DFT results

compound & symmetry & system & theory & remark & result & experiment \\
\hline
PdAuSn2 & P-3m1 & - & MACE-MPA-0 (machine-learned potential) & - & volume 22.1 Å³/atom & - \\
MoW2C3 & R32 & - & GGA-PBE & - & density 13.21 g/cm³; mean distance to the nearest neighbour 2.200 Å; lattice constant a 5.054 Å; lattice constant c 8.517 Å; mean distance from W to its 6 nearest neighbours 2.201 Å; mean distance from Mo to its 6 nearest neighbours 2.206 Å & - \\
SnPtSSe3 & P3m1 & neutral Pt-on-Se antisite (site 3 of 3), 24-atom cell, from the pure elements & PBE+D3(BJ) & - & formation energy 0.93 eV & - \\
dhcp Pd(10-10) slab & - & 9.5 Å film & GGA-PBE & doubtful: it includes the strain energy of another functional's geometry & surface energy 1.40 J/m2 & Pd (fcc, Fm-3m): mean surface energy 2.1 J/m² \\
SiO2 & R32 & substitutional aluminum on the silicon site, 1 in 9 & GGA-PBE & - & lattice constant a 8.151 Å; lattice constant c 7.938 Å; mean distance from the doped site to its 4 nearest neighbours 1.753 Å; change in volume per atom 2.507 % & - \\
Al3GaO6 & R-3 & - & SevenNet-l3i5 (machine-learned potential) & - & volume 9.1 Å³/atom & - \\
Nb2S5 & Pmmn & - & DFT-LDA & - & formation energy -0.76 eV/atom & - \\
SnGeSiC & Pmn2_1 & - & PET-OMat-S (machine-learned potential) & - & energy of mixing from Ge2SiC and Sn2SiC in the Pmn21 structure -15.25 meV/atom & - \\
Sn2SiGeO8 & Immm & - & r2SCAN meta-GGA & - & lattice constant a 6.002 Å; lattice constant b 6.352 Å; lattice constant c 6.481 Å & - \\
L21 ScCu2In(110) slab & - & 9.1 Å film & WC & doubtful: it includes the strain energy of another functional's geometry & surface energy 1.65 J/m2 & - \\
WTi3C4 & R-3m & neutral C vacancy (next to 3 Ti and 3 W), 32-atom cell & r²SCAN+D3(BJ)-ATM & - & density of states within about 0.4 eV of the Fermi level 0.253 states/eV per atom & - \\
ordered SnS1.25Se0.75 & R3m & - & r2SCAN meta-GGA & doubtful & hole mass (harmonic mean over directions) 0.726 m_e & - \\
SiC & P3m1 & - & GGA-PBEsol & - & calculated smallest direct gap 2.199 eV & SiC (3C, F-43m): smallest direct gap 6.0 eV (298 K) \\
In5AlN6 & P3m1 & neutral aluminum-on-indium antisite (site 2 of 5), 36-atom cell, from the pure elements & PET-OMat-S+D3(BJ) (machine-learned potential) & - & formation energy -2.79 eV & - \\
ZrRuO4 & Cmmm & neutral ruthenium vacancy, 24-atom cell & HSE06+D3(BJ)-ATM & doubtful: the moment doesn't fit the electron count, so bands are partly filled on this k-mesh & calculated gap between filled and empty levels 0.000 eV; net spin moment of the cell 1 μB; largest spin moment on one atom 1.516 μB & - \\
BiSb3Te6 & P1 & neutral tellurium vacancy (site 4 of 6), 30-atom cell & PBE+D3(BJ) & - & mean outward shift of the defect site's first shell of neighbours -0.158 Å; largest shift of a host atom 0.523 Å & - \\
beta-TaNO & P21/c & (001) surface, 7.6 Å film & DFT-LDA & - & ionization potential 7.19 eV & - \\
AlCu2InO4 & P-3m1 & (11-20) surface, 6.2 Å film & GGA-PBE & - & mean distance to the nearest neighbour 1.867 Å; distance between the film's outermost nuclei 5.195 Å; shortest distance between two atoms 1.818 Å & - \\
fcc Co(001) slab & - & 6.9 Å film & DFT-LDA & doubtful: it includes the strain energy of another functional's geometry & surface energy 3.22 J/m2 & Co (Fm-3m): mean surface energy 2.282 J/m² (high temperature, near melting point) \\
TiO2(001) slab & Pnma & 4.5 Å film & GGA-PBE & - & surface energy 0.74 J/m2 & TiO2 (rutile, P42/mnm): mean surface energy 2.2 J/m² (calorimetry) \\
ThCr2Si2-type SrCo2P2(101) slab & - & 10.6 Å film & PET-OMat-S (machine-learned potential) & - & surface energy 1.05 J/m2 & - \\
TaC & - & (001) thin film, about 11 Å thick & revPBE & - & work function 3.52 eV & - \\
Ca4As2Se & P-6m2 & - & GGA-PBEsol & - & formation energy -1.23 eV/atom & - \\
C & Fd-3m & B substituting for C, 1 in 54 & GGA-PBEsol & - & lattice constant a 3.561 Å; mean distance from the doped site to its 4 nearest neighbours 1.582 Å; change in volume per atom 0.583 % & - \\
O3-NaTiO2 & - & - & GGA-PBE & - & density of states within about 0.4 eV of the Fermi level 0.501 states/eV per atom & - \\
orthorhombic ZnSiN2 & Pna21 & (100) surface, 10.5 Å film & GGA-PBEsol & - & mean distance to the nearest neighbour 1.764 Å; distance between the film's outermost nuclei 8.985 Å; shortest distance between two atoms 1.644 Å & - \\
W2MoS6 & - & neutral tungsten vacancy (site 2 of 2) in a sheet, 27-atom cell & GGA-PBE & doubtful: the moment doesn't fit the electron count, so bands are partly filled on this k-mesh & net spin moment of the cell 0.896 μB; largest spin moment on one atom 0.098 μB & - \\
InGaSSe & P3m1 & nanosheet, 2 layers & PBE+D3 & doubtful & electron affinity 4.17 eV & - \\
KMgBi & P4/nmm & - & r²SCAN+rVV10 & doubtful: it includes the strain energy of another functional's geometry & formation energy -0.60 eV/atom & - \\
Hg4Te3Se & P-43m & Sb substituting for Te, 8.33% Sb & r2SCAN meta-GGA & - & lattice constant a 6.475 Å; mean distance from the doped site to its 4 nearest neighbours 2.721 Å; change in volume per atom -0.434 % & - \\
WIrRu2O8 & P2/m & - & GGA-PBE & - & volume 11.0 Å³/atom & - \\
hexagonal TaSi2(0001) slab & - & 6.6 Å film & SevenNet-0 (machine-learned potential) & - & surface energy 1.65 J/m2 & - \\